With vdW-DF-C09, we obtain for tetragonal HfTi$_3$C$_2$N$_2$ (110) (space group No. 99) (film thickness 4.4 Å) (remark: doubtful: it includes the strain energy of another functional's geometry) a surface energy of 2.08 J/m2.